Calculated properties

DFT-PBEsol predicts that Li₆S₂HBr in C2 has a formation energy of -1.10 eV per atom.
PET-OMAD-S (machine-learned potential) gives Sn3Zn2CdS3Se3 in P31m a formation energy of -0.40 eV per atom.